Computed values

AuO in C2/c by DFT (r2SCAN) => incompressibility 76 GPa
Be3MnS4 in I-42m by DFT (r2SCAN) => incompressibility 86 GPa
Rb2KCu3P2 in R-3m by r2SCAN+rVV10 => incompressibility 29 GPa
AgCuCdSiTe4 in I-4 by r2SCAN+rVV10 => incompressibility 52 GPa
Ti5Ta3N9 in P1 by DFT (r2SCAN) => incompressibility 290 GPa
Pt7I8Br6 in P1 by DFT (r2SCAN) => incompressibility 9 GPa
Nb4VO5 in R-3m by r2SCAN+U => incompressibility 206 GPa
Rb3Au7 in Cmmm by DFT (r2SCAN) => incompressibility 55 GPa
Cd2GaF7 in P2_1/c by DFT (r2SCAN) => incompressibility 72 GPa
RbHg3Cd3GeAs3S12 in R3 by r2SCAN+rVV10 => incompressibility 26 GPa
BaB3C12N3H in P-6 by DFT (r2SCAN) => incompressibility 129 GPa
ZnGaSbTe in Pmc21 by DFT (r2SCAN) => incompressibility 48 GPa
Bi2O2(TeO3) in Cm by DFT (r2SCAN) => incompressibility 57 GPa
LiIn3Ta2O6 in P6_3/mcm by r2SCAN+rVV10 => incompressibility 75 GPa
GaAs3 in R3m by r2SCAN+rVV10 => incompressibility 45 GPa
CuMg5O6 in C2/m by r2SCAN+U => incompressibility 165 GPa
Y3C2S in P6_3/mmc by DFT-PBEsol => incompressibility 120 GPa
Re3CoOs in Pmma by DFT (r2SCAN) => incompressibility 347 GPa
TmH2 in Fm-3m by DFT-PBEsol => incompressibility 96 GPa
CaLaY2 in R-3m by DFT (r2SCAN) => incompressibility 29 GPa
Sc2PdSi3 in Pmmn by DFT (r2SCAN) => incompressibility 121 GPa
RbBaSb in Pnma by DFT (r2SCAN) => incompressibility 17 GPa
Ti4NbN4 in I4/m by DFT-PBEsol => incompressibility 266 GPa
W2CuGaAl4 in P-4m2 by DFT (r2SCAN) => incompressibility 168 GPa
La8BiSe7 in Fm-3m by DFT (r2SCAN) => incompressibility 69 GPa
Tl2Ti2O7 in Fd-3m by DFT (r2SCAN) => incompressibility 181 GPa
Rb2Tl2HgMn5Te8 in P2_12_12 by r2SCAN+rVV10 => incompressibility 25 GPa
Zn2InPS2 in Cmc2_1 by r2SCAN+rVV10 => incompressibility 74 GPa
CaLu3AlSiO9 in P2_1/c by DFT (r2SCAN) => incompressibility 139 GPa
Bi4MoTeO12 in P2_1 by DFT (r2SCAN) => incompressibility 64 GPa
Mn3Fe in Pm-3n by DFT (r2SCAN) => incompressibility 77 GPa
RbZn13 in Fm-3c by DFT (r2SCAN) => incompressibility 75 GPa